ZrTi₂TaN₄ (space group P2/m, no. 10) by OFR2 -> density of states within about 0.2 eV of the Fermi level 0.424 states/eV per atom
A15 Nb₃Ir, biaxially strained by -0.5% in the (001) plane by vdW-DF3-opt1 -> density of states within about 0.2 eV of the Fermi level 0.710 states/eV per atom, energy relative to the unstrained cell 1.561 meV/atom, mean in-plane stress, positive in tension -2.549 GPa
Pd7Ni (space group Fm-3m) by r2SCAN+rVV10 -> density of states within about 0.2 eV of the Fermi level 1.277 states/eV per atom, spin polarisation near the Fermi level -68.08 %, largest spin moment on one atom 1.148 μB
ZnAg (space group R-3m, no. 166), in the unit cell of AuAg by r²SCAN -> density of states within about 0.2 eV of the Fermi level 0.278 states/eV per atom, mean Fermi velocity 12.68 10⁵ m/s, Drude plasma energy (mean over directions) 8.850 eV, Drude plasma energy (in the basal plane) 8.735 eV, Drude plasma energy (along c) 9.076 eV, resistivity times mean free path, ρλ (mean over directions) 8.912 10⁻¹⁶ Ω m²